Simulation summary

| formula | system | method | remark | E_a relative to separately adsorbed reactants [eV] |
|---|---|---|---|---|
| reaction CH₂C(C)C(CH₂)CH₂* + O* → CH₂C(C)C(CH)CH₂* + OH* on the Ru(101̄5) surface | - | r2SCAN+rVV10//rev-vdW-DF2 | the same calculation in rev-vdW-DF2 missed its lab check | 1.77 |
| reaction Rh(hfac)(CO)2* + O* → Rh(CO)2* + CF3C(O)2CHC(CF3)O* on Rh(111) | hfac: hexafluoroacetylacetonate | r2SCAN+rVV10//rev-vdW-DF2 | the same calculation in rev-vdW-DF2 missed its lab check; the saddle is only one stage's, and another may be higher; DFT didn't follow the whole path; the slab's lower magnetic state isn't used | 1.33 |
| reaction CH₃OH* + F* → CH₃O* + HF* on the Mo(110) surface | - | rev-vdW-DF2 | this method missed its lab check; a lower minimum lies just before the saddle | 0.43 |
| the reaction Ti(CH3)2* + H* → Ti(CH3)* + CH4* on Si-terminated C54-TiSi2(111) | - | optB88-vdW//rev-vdW-DF2 | the same calculation in rev-vdW-DF2 missed its lab check; a lower path, on which other bonds change too, may exist | 0.91 |
| reaction TiHI₃* + H* → TiI₃* + H₂* on Al-terminated γ-TiAl(110) | - | optB88-vdW//rev-vdW-DF2 | the same calculation in rev-vdW-DF2 missed its lab check; the saddle is only one stage's, and another may be higher; a lower path, on which other bonds change too, may exist; DFT didn't follow the whole path | 1.42 |
| surface reaction SiI* + H* → HI* + Si* on the Si-terminated Mo₅Si₃(110) surface | - | optB88-vdW//rev-vdW-DF2 | the same calculation in rev-vdW-DF2 missed its lab check | 1.85 |
| elementary step NH* + O* → OH* + N* on NiAl(110) with mixed Al/Ni termination | - | optB88-vdW//rev-vdW-DF2 | the same calculation in rev-vdW-DF2 missed its lab check | 1.69 |
| reaction IrCl(CO)₃* + Al* → Ir(CO)₃* + AlCl* on the Ir(111) surface | - | rev-vdW-DF2 | this method missed its lab check | 0.11 |